DFT results

At the rev-vdW-DF2 level, AlH2F* on Al-terminated NiAl(100) shows a d_min(Al_ads-Al_surf) of 2.75 Å, a minimum adsorbate–surface H–Al distance of 1.70 Å, an Al-F bond length of the adsorbed species of 1.67 Å and an Al-H bond length of the adsorbed species of 1.81 Å.
According to rev-vdW-DF2, Al(N(CH3)2)3 adsorbed on Al/Sc-terminated Al3Sc(111) precovered with 2.5 (Cp) per nm² (supercell area of 2.03 nm²) (remark: the surface itself rearranges) has a d_min(Al_ads-Al_surf) of 2.79 Å, a minimum adsorbate–surface Al–Sc distance of 2.97 Å, a minimum adsorbate–surface N–Sc distance of 2.33 Å, a minimum adsorbate–surface N–Al distance of 2.12 Å, a longest Al-N bond length in the adsorbate of 1.94 Å and a longest C-N bond length in the adsorbate of 1.48 Å.